Calculated properties

gaseous PbS, name: lead monosulfide; ωB97M-V//ωB97X-D3(BJ); change in the cation's energy on relaxing from the neutral's geometry -0.28 eV; change in the anion's energy on relaxing from the neutral's geometry -0.12 eV
Al3Sc in Pm-3m, suspended 1.3 nm diameter [100]-oriented nanowire, 32 atoms per unit cell, composition Al24Sc8; r²SCAN (remark: this method missed its lab check on elements' work functions); work function 3.88 eV
[Ir(NH3)3(H2O)3]³⁺(aq), singlet state, octahedral geometry; B3LYP-D4/C-PCM with no outer waters; bond length from Ir to ammonia 2.059 Å; bond length from Ir to water 2.115 Å
bare Mo(110), C atom (bonded to O and Co, and to 3 Mo of the surface; one of 2 alike) of intact adsorbed CoCp(CO)2, coverage 0.89 per nm²; RPBE ΔSCF on r2SCAN+rVV10 geometries (remark: not checked against measurements); core-level C 1s binding-energy shift (relative to C bonded to O and Co in gaseous CoCp(CO)2, after adding the adsorbate-free surface's work function) -3.41 eV
initially bare Ge(100), with buckled dimers (p(2×2)), after adsorbing 4.7 Br per nm², 1.28 nm² cell; HSE06//r2SCAN+rVV10 (remark: r2SCAN+rVV10 missed its lab check on level shifts); highest occupied level of the slab's upper half (relative to vacuum) -6.18 eV; lowest unoccupied level of the slab's upper half (relative to vacuum) -5.19 eV
amorphous In-Ga-Zn-O (In:Ga:Zn = 2:1:2), O atom (bonded to 1 Ga and 2 Zn; 3.86 Å from the defect) at an O vacancy (charge +2; the missing O was bonded to 3 In and 1 Zn; nearest metals In at 2.1 Å, Zn at 2.1 Å, In at 2.3 Å, In at 2.7 Å and In at 3.3 Å); HSE06 on r2SCAN geometries (remark: such values missed their lab check; a learned potential made the glass); quadrupole coupling C_Q of ¹⁷O 2.53 MHz
SiO2 (amorphous, dried, strained and exposed Si, free OH: 1.4/nm²), C atom (in C4H8O; bonded to 3 H and C) of reacted butanal (inserted into a surface Si-O bond), surface concentration Γ = 0.69 nm⁻²; HSE06 ΔSCF on r2SCAN+rVV10 geometries (remark: not checked against measurements; one small patch, and a learned potential made the glass; the surface is metastable, as it has a lower form; other products may be lower); core-level C 1s binding-energy shift (relative to C bonded to 3 H and C in gaseous butanal) -0.52 eV
reaction ZnF(OH)(g) → ZnF(g) + OH(g); B2GP-PLYP-D3(BJ)//ωB97X-D3(BJ) (remark: not checked against measurements); bond dissociation energy at 0 K 4.10 eV
gas-phase dissociative electron attachment e⁻ + GeH3(OtBu) → GeH2(OtBu) + H⁻; PBE0-D3(BJ)//ωB97X-D3(BJ) (remark: not checked against measurements); thermochemical threshold energy at 0 K 2.76 eV
gaseous Co(iPr-dad)2, iPr-dad: 1,4-diisopropyl-1,4-diazabutadiene; PBE0-D3(BJ); dipole moment 0.07 D; HOMO energy -4.44 eV; calculated HOMO-LUMO gap 2.96 eV; zero-point energy 1227.5 kJ/mol; standard entropy at 298 K 701 J/(mol K)
the reaction WF6* + H* → WF5* + HF* on Si-terminated tetragonal WSi2(112); harmonic transition-state theory on optB88-vdW//rev-vdW-DF2 (remark: the same calculation in rev-vdW-DF2 missed its lab check on barriers; only an estimate, as no saddle converged; further bonds break past the saddle); log10 of the forward rate constant in s⁻¹ (200 °C, per site at unit coverages) -5.5; log10 of the forward rate constant in s⁻¹ (300 °C, per site at unit coverages) -2.5; log10 of the forward rate constant in s⁻¹ (400 °C, per site at unit coverages) -0.4; log10 of the backward rate constant in s⁻¹ (300 °C, per site at unit coverages) 5.1
adsorbed CH3CH(CH3)OH on a ruthenium (0001) surface already covered with 1.3 ethylbenzene molecules per square nanometer, 1.59 nm² cell, PhEt: ethylbenzene; optB88-vdW//rev-vdW-DF2 (remark: the same calculation in rev-vdW-DF2 missed its lab check on clean surfaces); adsorption energy (negative if bound) -0.89 eV